Computed values

crystal & system & method & remark & result \\
\hline
amorphous Ta2O5 with 4.7 OH per nm² & reaction O-H* + O-Ta(NMe2)4* → (O)2Ta(NMe2)3* + HNMe2 (later ligand exchange; following O-H* + Ta(NMe2)5 → O-Ta(NMe2)4* + HNMe2; the grafted Ta is bonded to one O and one OH of the surface), 1.27 nm² cell & r2SCAN+rVV10 & one patch of a glass that a learned potential made & d(H–N) at the TS (bond formed) 1.64 Å; R(O-H) in the transition-state geometry, bond broken 1.05 Å; R(Ta-N) in the transition-state geometry, bond broken 2.15 Å; lower bound on the TS imaginary frequency 56 cm^-1 \\
hydroxylated monoclinic ZrO$_{2}$($\bar{1}$11) with 2.3 terminal OH, 2.3 bridging OH and 2.3 H$_{2}$O per nm² & reaction O-H* + ZrCp(NMe2)3 → O-Zr(C5H5)(NMe2)2* + HNMe2 (first ligand exchange), cell cross-section 1.33 nm² parallel to the surface & r2SCAN+rVV10 & - & d(H–N) at the TS (bond formed) 2.28 Å; d(Zr–O) at the TS (bond formed) 3.44 Å; R(O-H) in the transition-state geometry, bond broken 0.98 Å; R(Zr-N) in the transition-state geometry, bond broken 2.11 Å; lower bound on the TS imaginary frequency 136 cm^-1 \\